First-principles data

| compound | symmetry | method | V/N [Å³/atom] |
|---|---|---|---|
| SrSnSe2 | R-3m | r2SCAN+rVV10 | 29.1 |
| AcLuS3 | Cmcm, No. 63 | r2SCAN+rVV10 | 24.5 |
| Zn6La10O21 | Pm, No. 6 | r2SCAN+U | 14.8 |
| Pa2CCl | R-3m, No. 166 | r2SCAN+rVV10 | 18.5 |